Computed values

r2SCAN+rVV10 predicts that Hf5Te4(110) [I4/m]/CaGa4O7(110) [C2/c] has a shortest distance across of 1.97 Å and an interface dipole of -0.179 eV. r2SCAN+rVV10 predicts that P-6m2 WC(10-10) on P21/c SrBiO3(010) has a shortest distance across of 1.33 Å and an interface dipole of 1.12 eV. r2SCAN+rVV10 predicts that TaC(100) [Fm-3m]/ScNbO4(010) [P2/c] has a shortest distance across of 2.17 Å and an interface dipole of 0.225 eV. r2SCAN+rVV10 gives AgInSe2(103) [I-42d]/Si(100) [Fd-3m], fit 2 a shortest distance across of 2.31 Å and an interface dipole of 0.604 eV. r2SCAN+rVV10 predicts that AlGaN2(100) [Pmc2_1] [wurtzite (11-20)]/SiO2(10-10) [P3_221] has a shortest distance across of 1.73 Å. r2SCAN+rVV10 gives Cu(111) [Fm-3m]/Ag5SbS4(010) [Cmc2_1] a shortest distance across of 2.21 Å and an interface dipole of -0.767 eV. r2SCAN+rVV10 predicts that YCuS2(001) [Pnma]/Si(111) [Fd-3m] has a shortest distance across of 2.21 Å. r2SCAN+rVV10 gives Pt(111) [Fm-3m]/Na2Se(111) [Fm-3m] a shortest distance across of 2.60 Å and an interface dipole of 3.71 eV. r2SCAN+rVV10 gives PtGe2(010) [Pnnm]/GaP(110) [F-43m] a shortest distance across of 2.32 Å and an interface dipole of -0.379 eV. r2SCAN+rVV10 gives Re(10-11) [P6_3/mmc]/SrAl4O7(110) [C2/c], fit 2 a shortest distance across of 1.95 Å and an interface dipole of 2.18 eV. r2SCAN+rVV10 predicts that TaSb2(10-1) [C2/m]/Ca4As2O(001) [I4/mmm] has a shortest distance across of 2.67 Å and an interface dipole of 1.74 eV. r2SCAN+rVV10 gives Fm-3m Au(111) on Pca21 ZrO2(100), fit 4 a shortest distance across of 2.32 Å and an interface dipole of 0.441 eV. r2SCAN+rVV10 predicts that Sb2Te(0001) [P-3m1]/SrZn2As2(0001) [P-3m1] has a shortest distance across of 2.75 Å and an interface dipole of -0.565 eV. r2SCAN+rVV10 gives Cu(111) [Fm-3m]/BaMg2P2(0001) [P-3m1] a shortest distance across of 2.44 Å and an interface dipole of 1.95 eV. r2SCAN+rVV10 gives P-6m2 WN(0001) on R-3m Ba3P2O8(0001) a shortest distance across of 2.95 Å and an interface dipole of 2.87 eV. r2SCAN+rVV10 gives TaNi3(001) [Pmmn]/BiOF(001) [P4/nmm] a shortest distance across of 2.10 Å and an interface dipole of 0.868 eV.